r²SCAN+rVV10 predicts that the reaction Si-O + H2 → Si-H + H-O of one molecule with one Si-O bond in methylated silica glass (SiCOH) with three Si atoms for every two methyl groups (simulation cell Si27C18O45H54) (post-reaction structure for a 1.61 Å scissile bond chosen as representative, where the attacked silicon had 4 O ligands and the leaving oxygen bound 2 Si at 145° to the bond) (remark: the glass is a bond-switching model) has a distance between the attacked Si and the leaving O of 3.28 Å, a Si(attacked)–H(attacking, from the molecule) distance of 1.46 Å, a d(H_attacking–H_transferred) of 2.41 Å and a separation between the departing oxygen and the hydrogen being transferred of 0.97 Å.
r²SCAN+rVV10 predicts that the reaction Si-O + H2O → Si-OH + H-O of one molecule with one Si-O bond in Si22C22O33H66 supercell representing low-k OSG (SiCOH) with one terminal methyl per Si (precursor complex at one typical site, r(Si–O) = 1.63 Å, first shell of attacked Si: 3 O + 1 C, of leaving O: 2 Si, θ(Si–O–Si) = 148°) (remark: the glass is a bond-switching model) has a distance between the attacked Si and the leaving O of 1.62 Å, a Si(attacked)–O(molecule) distance of 3.35 Å, an O–H distance (O from the molecule, H the transferred atom) of 0.97 Å and a separation between the departing oxygen and the hydrogen being transferred of 4.49 Å.
r²SCAN+rVV10 gives the reaction Si-O + H2O → Si-OH + H-O of one molecule with one Si-O bond in densified form of amorphous SiO2 (in the product structure for one 1.62 Å bond of the attacked SiO4 unit, selected for low transition-state energy, the leaving O bridging 2 Si at an angle of 138°) (remark: the glass is a bond-switching model) a distance between the attacked Si and the leaving O of 2.24 Å, a Si(attacked)–O(molecule) distance of 1.63 Å, an O–H distance (O from the molecule, H the transferred atom) of 3.38 Å and a separation between the departing oxygen and the hydrogen being transferred of 0.97 Å.
r²SCAN+rVV10 gives the reaction Si-O + HF → Si-F + H-O of one molecule with one Si-O bond in Al2SiO5 (amorphous) (at one 1.72 Å bond picked for a low transition state, with the attacked Si bonded to 5 O, and the leaving O to 1 Si and 2 Al at angles of 98° and 132° to the bond, in the product) (remark: a learned potential made the glass; the molecule splits at another bond first) a distance between the attacked Si and the leaving O of 2.60 Å, a Si(attacked)–F(molecule) distance of 1.64 Å, a F–H distance (F from the molecule, H the transferred atom) of 2.02 Å and a separation between the departing oxygen and the hydrogen being transferred of 1.00 Å.
r²SCAN+rVV10 gives the reaction Si-O + NH3 → Si-NH2 + H-O of one molecule with one Si-O bond in B/P co-doped amorphous silica (3 B and 2 P per 14 Si, Si28B6P4O75 supercell) (post-reaction structure for a 1.64 Å scissile bond chosen as representative, where the attacked silicon had 4 O ligands and the leaving oxygen bound 2 Si at 128° to the bond) (remark: the glass is a bond-switching model) a distance between the attacked Si and the leaving O of 3.98 Å, a Si(attacked)–N(molecule) distance of 1.68 Å, a N–H distance (N from the molecule, H the transferred atom) of 3.43 Å and a separation between the departing oxygen and the hydrogen being transferred of 0.97 Å.